Relaxed structures from a DFT study of Sn on Cd's site at the Te core of the 30° Shockley partial in CdTe (F-43m)

They can include metastable forms and reference structures, such as a clean host or a free molecule. Learned potentials proposed many of the starting structures, and made any amorphous part.

The defect in the perfect supercell (Cd287SnTe288), relaxed in r2SCAN:
576
Lattice="24.0947 -22.7167 0 24.0947 22.7167 0 0 0 18.5481" pbc="T T T"
Te 24.095 -19.877 0.001
Cd 26.771 -18.933 0.002
Te 18.739 -16.084 0.001
Te 26.766 -16.094 0.002
Cd 21.417 -15.142 0.001
Cd 29.443 -15.149 0.002
Te 13.385 -12.301 0
Te 21.414 -12.303 0.001
Te 29.437 -12.31 0.003
Cd 16.062 -11.356 0
Cd 24.091 -11.36 0.001
Cd 32.114 -11.364 0.003
Te 16.062 -8.517 0
Te 24.087 -8.521 0
Te 32.069 -8.525 0.021
Cd 10.711 -7.57 0
Cd 18.738 -7.572 0
Cd 26.762 -7.573 0
Cd 34.735 -7.571 0.038
Te 10.71 -4.731 0
Te 18.741 -4.733 0
Te 26.771 -4.734 0
Te 34.801 -4.73 0.003
Te 42.838 -4.731 0
Cd 5.356 -3.785 0
Cd 13.387 -3.786 0
Cd 21.418 -3.79 0
Cd 29.448 -3.787 0.001
Cd 37.456 -3.721 0.038
Te 21.42 -0.951 -0.001
Te 5.355 -0.946 0.001
Te 13.386 -0.947 0
Te 29.45 -0.947 0
Te 37.467 -0.89 0.021
Te 45.516 -0.944 0.001
Cd 0.004 0 0.002
Cd 8.033 -0.002 0.001
Cd 16.064 -0.002 0
Cd 24.096 -0.002 -0.001
Cd 32.126 0.002 0.001
Cd 40.159 0.014 0.003
Te 8.031 2.837 0.001
Te 16.064 2.837 0
Te 24.096 2.838 -0.001
Te 32.126 2.841 0
Te 40.158 2.854 0.003
Cd 10.709 3.781 0.002
Cd 18.743 3.778 -0.002
Cd 26.773 3.786 -0.001
Cd 34.8 3.797 0
Cd 42.836 3.794 0.002
Te 10.708 6.62 0.001
Te 18.744 6.616 -0.001
Te 26.773 6.625 -0.001
Te 34.801 6.635 0
Cd 13.386 7.567 0.002
Cd 21.419 7.569 0
Cd 29.45 7.573 -0.001
Cd 37.48 7.577 0.001
Te 13.385 10.407 0
Te 21.42 10.409 0
Te 29.451 10.412 -0.001
Cd 16.084 11.294 0.032
Cd 24.098 11.358 0
Cd 32.126 11.362 0
Te 24.104 14.198 -0.001
Te 32.129 14.201 0
Cd 18.807 15.146 0.032
Cd 26.78 15.145 -0.002
Te 26.774 17.984 0
Cd 21.422 18.932 0.002
Te 16.169 14.122 0.166
Cd 22.754 -18.932 2.319
Te 22.752 -16.093 2.32
Te 30.788 -16.09 2.319
Cd 17.401 -15.14 2.32
Cd 25.429 -15.148 2.32
Te 17.399 -12.302 2.319
Te 25.426 -12.309 2.321
Te 33.463 -12.304 2.318
Cd 12.047 -11.355 2.318
Cd 20.077 -11.358 2.32
Cd 28.102 -11.362 2.322
Te 12.049 -8.516 2.318
Te 20.075 -8.519 2.319
Te 28.082 -8.523 2.327
Te 36.138 -8.518 2.318
Cd 14.725 -7.57 2.318
Cd 22.751 -7.574 2.319
Cd 30.75 -7.569 2.34
Te 6.694 -4.73 2.319
Te 14.725 -4.732 2.318
Te 22.756 -4.736 2.318
Te 30.782 -4.73 2.322
Te 38.817 -4.729 2.318
Cd 9.372 -3.785 2.319
Cd 17.402 -3.787 2.318
Cd 25.433 -3.787 2.318
Cd 33.46 -3.783 2.32
Cd 41.497 -3.785 2.32
Te 1.342 -0.944 2.321
Te 9.371 -0.946 2.32
Te 17.402 -0.948 2.318
Te 25.434 -0.948 2.317
Te 33.46 -0.942 2.322
Te 41.495 -0.945 2.318
Cd 4.019 0.002 2.32
Cd 12.048 -0.002 2.319
Cd 20.081 -0.006 2.317
Cd 28.11 0 2.317
Cd 36.126 0.034 2.34
Cd 44.173 0 2.318
Te 4.017 2.841 2.32
Te 12.047 2.836 2.321
Te 20.082 2.833 2.317
Te 28.111 2.839 2.317
Te 44.172 2.839 2.319
Te 36.135 2.868 2.327
Cd 6.694 3.787 2.319
Cd 14.725 3.781 2.32
Cd 22.757 3.783 2.317
Cd 30.788 3.787 2.318
Cd 38.819 3.795 2.322
Te 14.726 6.619 2.32
Te 22.759 6.623 2.317
Te 30.788 6.626 2.317
Te 38.818 6.634 2.32
Cd 17.414 7.535 2.333
Cd 9.37 7.572 2.318
Cd 25.435 7.571 2.317
Cd 33.463 7.578 2.318
Te 17.425 10.369 2.348
Te 25.437 10.411 2.317
Te 33.465 10.417 2.318
Cd 12.046 11.357 2.32
Cd 20.089 11.351 2.324
Cd 28.113 11.359 2.317
Te 20.127 14.19 2.348
Te 28.117 14.198 2.317
Cd 22.795 15.146 2.333
Cd 30.792 15.148 2.317
Te 22.763 17.986 2.32
Cd 25.439 18.934 2.32
Cd 38.816 -7.57 2.372
Te 24.094 -19.878 4.637
Cd 26.771 -18.931 4.637
Te 18.737 -16.092 4.638
Te 26.771 -16.091 4.637
Cd 21.415 -15.146 4.638
Cd 29.448 -15.144 4.637
Te 13.384 -12.301 4.638
Te 21.413 -12.307 4.638
Te 29.447 -12.305 4.638
Cd 16.061 -11.357 4.638
Cd 24.089 -11.361 4.639
Cd 32.124 -11.358 4.637
Te 16.06 -8.518 4.637
Te 24.082 -8.522 4.64
Te 32.12 -8.518 4.638
Cd 10.713 -7.569 4.636
Cd 18.736 -7.573 4.636
Cd 26.755 -7.571 4.646
Cd 34.797 -7.572 4.637
Te 10.71 -4.73 4.637
Te 18.739 -4.734 4.637
Te 26.768 -4.732 4.639
Te 34.801 -4.731 4.637
Te 42.836 -4.734 4.637
Cd 5.358 -3.783 4.638
Cd 13.387 -3.786 4.637
Cd 21.417 -3.791 4.636
Cd 29.444 -3.783 4.64
Cd 37.478 -3.781 4.637
Te 21.419 -0.953 4.634
Te 5.357 -0.944 4.638
Te 13.387 -0.947 4.638
Te 29.444 -0.944 4.639
Te 37.477 -0.941 4.638
Te 45.512 -0.947 4.637
Cd 0 0 4.638
Cd 8.034 0.003 4.638
Cd 16.064 -0.003 4.638
Cd 24.095 -0.002 4.635
Cd 32.12 0.003 4.64
Cd 40.156 0.001 4.637
Te 8.033 2.842 4.638
Te 16.065 2.836 4.638
Te 24.096 2.836 4.635
Te 32.123 2.843 4.639
Te 40.156 2.84 4.638
Cd 10.71 3.788 4.638
Cd 18.747 3.766 4.641
Cd 26.772 3.785 4.635
Cd 34.795 3.802 4.646
Cd 42.833 3.785 4.638
Te 10.71 6.627 4.637
Te 18.754 6.603 4.648
Te 26.774 6.624 4.634
Te 34.799 6.639 4.64
Cd 13.388 7.571 4.637
Cd 21.425 7.565 4.639
Cd 29.45 7.573 4.635
Cd 37.478 7.577 4.639
Te 13.388 10.412 4.637
Te 21.43 10.403 4.641
Te 29.452 10.412 4.635
Cd 16.069 11.35 4.641
Cd 24.104 11.354 4.639
Cd 32.126 11.364 4.635
Te 24.121 14.194 4.648
Te 32.132 14.202 4.634
Cd 18.75 15.142 4.641
Cd 26.792 15.147 4.641
Te 26.777 17.986 4.638
Cd 21.419 18.929 4.637
Te 16.076 14.189 4.665
Cd 22.755 -18.931 6.956
Te 22.755 -16.092 6.956
Te 30.788 -16.09 6.956
Cd 17.399 -15.145 6.956
Cd 25.432 -15.146 6.956
Te 17.397 -12.306 6.956
Te 25.431 -12.306 6.956
Te 33.465 -12.303 6.956
Cd 12.046 -11.354 6.956
Cd 20.074 -11.36 6.956
Cd 28.108 -11.358 6.956
Te 12.048 -8.515 6.956
Te 20.069 -8.521 6.956
Te 28.105 -8.519 6.956
Te 36.136 -8.517 6.956
Cd 14.724 -7.571 6.956
Cd 22.743 -7.574 6.956
Cd 30.782 -7.571 6.956
Cd 38.813 -7.568 6.955
Te 6.697 -4.728 6.956
Te 14.725 -4.732 6.956
Te 22.753 -4.735 6.956
Te 30.785 -4.732 6.956
Te 38.816 -4.728 6.956
Cd 9.374 -3.782 6.956
Cd 17.402 -3.789 6.956
Cd 25.429 -3.785 6.956
Cd 33.462 -3.785 6.956
Cd 41.495 -3.788 6.956
Te 17.403 -0.95 6.956
Te 1.339 -0.946 6.956
Te 9.373 -0.943 6.956
Te 25.43 -0.946 6.956
Te 33.462 -0.945 6.956
Te 41.495 -0.947 6.956
Cd 4.016 0.001 6.956
Cd 12.05 0.002 6.956
Cd 20.083 -0.015 6.956
Cd 28.105 0.003 6.956
Cd 36.138 0.004 6.956
Cd 44.173 -0.001 6.956
Te 4.016 2.841 6.956
Te 12.049 2.841 6.956
Te 20.088 2.822 6.956
Te 28.107 2.842 6.956
Te 36.138 2.844 6.956
Te 44.172 2.839 6.956
Cd 6.693 3.787 6.956
Cd 14.727 3.785 6.956
Cd 22.761 3.779 6.956
Cd 30.783 3.789 6.956
Cd 38.816 3.787 6.956
Te 14.727 6.625 6.956
Te 22.765 6.618 6.955
Te 30.785 6.629 6.956
Te 38.816 6.627 6.956
Cd 9.371 7.573 6.956
Cd 17.407 7.563 6.955
Cd 25.44 7.568 6.955
Cd 33.458 7.585 6.956
Te 17.411 10.401 6.955
Te 25.444 10.406 6.955
Te 33.462 10.422 6.956
Cd 12.048 11.36 6.956
Cd 20.087 11.353 6.955
Cd 28.118 11.358 6.956
Te 20.093 14.193 6.955
Te 28.13 14.197 6.955
Cd 22.767 15.144 6.955
Cd 30.802 15.15 6.956
Te 22.759 17.983 6.956
Cd 25.436 18.931 6.956
Te 16.076 14.189 9.245
Te 24.094 -19.878 9.274
Cd 26.771 -18.931 9.274
Te 18.737 -16.092 9.274
Te 26.771 -16.091 9.274
Cd 21.414 -15.146 9.273
Cd 29.448 -15.145 9.274
Te 13.384 -12.301 9.274
Te 21.413 -12.307 9.273
Te 29.447 -12.305 9.274
Cd 16.061 -11.357 9.274
Cd 24.09 -11.361 9.272
Cd 32.124 -11.358 9.274
Te 16.06 -8.518 9.274
Te 24.082 -8.522 9.271
Te 32.12 -8.518 9.273
Cd 10.713 -7.569 9.275
Cd 18.736 -7.573 9.275
Cd 26.755 -7.571 9.265
Cd 34.797 -7.572 9.275
Te 10.71 -4.73 9.274
Te 18.739 -4.734 9.275
Te 26.768 -4.732 9.273
Te 34.801 -4.731 9.274
Te 42.836 -4.734 9.274
Cd 5.358 -3.783 9.274
Cd 13.387 -3.786 9.274
Cd 21.417 -3.791 9.276
Cd 29.444 -3.783 9.272
Cd 37.478 -3.781 9.275
Te 21.419 -0.953 9.277
Te 5.357 -0.944 9.273
Te 13.387 -0.947 9.274
Te 29.444 -0.944 9.273
Te 37.477 -0.941 9.273
Te 45.512 -0.947 9.274
Cd 0 0 9.274
Cd 8.034 0.003 9.274
Cd 16.064 -0.003 9.274
Cd 24.095 -0.002 9.276
Cd 32.12 0.003 9.272
Cd 40.156 0.001 9.274
Te 8.033 2.842 9.274
Te 16.065 2.835 9.274
Te 24.096 2.836 9.277
Te 32.123 2.843 9.273
Te 40.156 2.84 9.274
Cd 10.71 3.788 9.274
Cd 18.747 3.766 9.27
Cd 26.772 3.785 9.276
Cd 34.795 3.802 9.265
Cd 42.833 3.785 9.274
Te 10.71 6.627 9.274
Te 18.754 6.603 9.262
Te 26.774 6.624 9.277
Te 34.799 6.639 9.271
Cd 13.388 7.572 9.274
Cd 21.426 7.565 9.272
Cd 29.45 7.573 9.276
Cd 37.478 7.577 9.273
Te 13.388 10.412 9.274
Te 21.43 10.403 9.269
Te 29.452 10.412 9.276
Cd 16.069 11.35 9.27
Cd 24.104 11.354 9.272
Cd 32.126 11.364 9.276
Te 24.121 14.194 9.262
Te 32.132 14.202 9.277
Cd 18.75 15.142 9.27
Cd 26.793 15.147 9.27
Te 26.777 17.986 9.273
Cd 21.419 18.929 9.274
Cd 38.816 -7.57 11.538
Cd 22.754 -18.932 11.592
Te 22.752 -16.093 11.592
Te 30.788 -16.09 11.592
Cd 17.401 -15.14 11.591
Cd 25.429 -15.147 11.591
Te 17.399 -12.302 11.592
Te 25.426 -12.309 11.591
Te 33.464 -12.304 11.593
Cd 12.047 -11.355 11.593
Cd 20.077 -11.358 11.592
Cd 28.102 -11.362 11.59
Te 12.049 -8.516 11.594
Te 20.075 -8.519 11.592
Te 28.082 -8.523 11.584
Te 36.139 -8.518 11.593
Cd 14.725 -7.57 11.594
Cd 22.751 -7.574 11.593
Cd 30.751 -7.569 11.572
Te 6.695 -4.73 11.592
Te 14.725 -4.732 11.593
Te 22.756 -4.736 11.594
Te 30.782 -4.73 11.589
Te 38.817 -4.73 11.593
Cd 9.372 -3.785 11.593
Cd 17.402 -3.787 11.593
Cd 25.433 -3.787 11.593
Cd 33.46 -3.783 11.591
Cd 41.497 -3.785 11.592
Te 1.342 -0.944 11.591
Te 9.371 -0.946 11.592
Te 17.402 -0.948 11.593
Te 25.434 -0.948 11.594
Te 33.46 -0.943 11.589
Te 41.495 -0.946 11.593
Cd 4.019 0.002 11.592
Cd 12.048 -0.002 11.592
Cd 20.08 -0.006 11.594
Cd 28.11 0 11.594
Cd 36.126 0.034 11.572
Cd 44.173 0 11.593
Te 4.017 2.841 11.592
Te 12.047 2.836 11.591
Te 20.082 2.833 11.595
Te 28.111 2.839 11.594
Te 44.172 2.839 11.592
Te 36.135 2.868 11.584
Cd 6.694 3.787 11.593
Cd 14.724 3.78 11.592
Cd 22.757 3.783 11.594
Cd 30.788 3.787 11.593
Cd 38.819 3.795 11.59
Te 14.726 6.619 11.591
Te 22.759 6.622 11.594
Te 30.788 6.627 11.594
Te 38.818 6.634 11.591
Cd 17.414 7.534 11.578
Cd 9.37 7.572 11.594
Cd 25.435 7.571 11.594
Cd 33.463 7.578 11.593
Te 17.425 10.368 11.563
Te 25.437 10.411 11.594
Te 33.465 10.417 11.594
Cd 12.047 11.357 11.592
Cd 20.089 11.351 11.586
Cd 28.113 11.359 11.594
Te 20.128 14.19 11.562
Te 28.117 14.198 11.594
Cd 22.796 15.146 11.578
Cd 30.792 15.148 11.594
Te 22.763 17.986 11.591
Cd 25.439 18.934 11.592
Te 16.172 14.121 13.742
Te 24.095 -19.877 13.91
Cd 26.771 -18.933 13.91
Te 18.739 -16.084 13.91
Te 26.766 -16.094 13.91
Cd 21.417 -15.142 13.91
Cd 29.443 -15.149 13.909
Te 13.385 -12.301 13.911
Te 21.414 -12.303 13.911
Te 29.437 -12.31 13.909
Cd 16.062 -11.356 13.911
Cd 24.091 -11.36 13.911
Cd 32.114 -11.364 13.909
Te 16.062 -8.517 13.911
Te 24.087 -8.521 13.911
Te 32.069 -8.525 13.891
Cd 10.711 -7.57 13.912
Cd 18.738 -7.572 13.911
Cd 26.762 -7.573 13.911
Cd 34.735 -7.571 13.874
Te 10.71 -4.731 13.911
Te 18.741 -4.733 13.911
Te 26.771 -4.734 13.911
Te 34.801 -4.731 13.909
Te 42.838 -4.731 13.911
Cd 5.356 -3.785 13.911
Cd 13.387 -3.786 13.911
Cd 21.418 -3.79 13.912
Cd 29.448 -3.787 13.911
Cd 37.456 -3.721 13.874
Te 21.42 -0.951 13.912
Te 5.355 -0.947 13.911
Te 13.386 -0.947 13.911
Te 29.45 -0.947 13.912
Te 37.467 -0.89 13.891
Te 45.516 -0.944 13.91
Cd 0.004 0 13.909
Cd 8.033 -0.002 13.911
Cd 16.064 -0.002 13.911
Cd 24.096 -0.002 13.912
Cd 32.126 0.002 13.911
Cd 40.159 0.014 13.908
Te 8.031 2.837 13.911
Te 16.064 2.837 13.911
Te 24.096 2.838 13.912
Te 32.126 2.841 13.911
Te 40.158 2.854 13.909
Cd 10.71 3.781 13.909
Cd 18.743 3.778 13.913
Cd 26.773 3.786 13.912
Cd 34.8 3.797 13.911
Cd 42.836 3.794 13.909
Te 10.708 6.62 13.91
Te 18.744 6.616 13.912
Te 26.773 6.625 13.912
Te 34.801 6.635 13.911
Cd 13.386 7.567 13.91
Cd 21.419 7.569 13.911
Cd 29.449 7.573 13.912
Cd 37.48 7.577 13.911
Te 13.386 10.407 13.911
Te 21.421 10.409 13.911
Te 29.451 10.412 13.912
Cd 16.084 11.294 13.879
Cd 24.098 11.358 13.911
Cd 32.126 11.362 13.911
Te 24.105 14.198 13.912
Te 32.129 14.201 13.912
Cd 18.808 15.146 13.879
Cd 26.78 15.145 13.913
Te 26.774 17.984 13.911
Cd 21.422 18.932 13.909
Cd 22.767 -18.919 16.23
Te 22.757 -16.082 16.23
Te 30.767 -16.11 16.23
Cd 17.401 -15.141 16.23
Cd 25.435 -15.142 16.23
Te 17.4 -12.302 16.23
Te 25.429 -12.304 16.23
Te 33.422 -12.346 16.23
Cd 12.047 -11.355 16.23
Cd 20.077 -11.358 16.23
Cd 28.106 -11.359 16.23
Te 35.926 -8.596 16.23
Te 12.048 -8.516 16.23
Te 20.075 -8.519 16.23
Te 28.096 -8.52 16.23
Cd 14.725 -7.571 16.23
Cd 22.751 -7.574 16.23
Cd 30.773 -7.573 16.23
Sn 38.81 -7.565 16.228
Te 6.694 -4.731 16.23
Te 14.725 -4.732 16.23
Te 22.757 -4.735 16.23
Te 30.787 -4.733 16.23
Te 38.819 -4.502 16.23
Cd 9.371 -3.785 16.23
Cd 17.402 -3.787 16.23
Cd 25.433 -3.787 16.23
Cd 33.463 -3.784 16.23
Cd 41.542 -3.724 16.23
Te 1.337 -0.949 16.23
Te 9.371 -0.946 16.23
Te 17.402 -0.948 16.23
Te 25.435 -0.948 16.23
Te 33.465 -0.944 16.23
Te 41.521 -0.892 16.23
Cd 4.014 -0.006 16.23
Cd 12.048 -0.001 16.23
Cd 20.081 -0.006 16.23
Cd 28.111 0 16.23
Cd 36.138 0.016 16.23
Cd 44.2 0.031 16.23
Te 4.008 2.832 16.23
Te 12.048 2.838 16.23
Te 20.083 2.833 16.23
Te 28.112 2.839 16.23
Te 36.139 2.856 16.23
Te 44.183 2.864 16.23
Cd 6.686 3.77 16.23
Cd 14.725 3.783 16.23
Cd 22.758 3.784 16.23
Cd 30.788 3.787 16.23
Cd 38.819 3.794 16.23
Te 14.725 6.623 16.23
Te 22.758 6.624 16.23
Te 30.788 6.627 16.23
Te 38.818 6.633 16.23
Cd 9.35 7.536 16.23
Cd 17.405 7.564 16.23
Cd 25.434 7.572 16.23
Cd 33.463 7.579 16.23
Te 17.405 10.403 16.23
Te 25.435 10.411 16.23
Te 33.465 10.417 16.23
Cd 12.004 11.294 16.23
Cd 20.083 11.355 16.229
Cd 28.112 11.358 16.23
Te 20.087 14.196 16.23
Te 28.117 14.198 16.23
Cd 22.764 15.143 16.23
Cd 30.792 15.147 16.23
Te 22.757 17.983 16.23
Cd 25.434 18.928 16.23
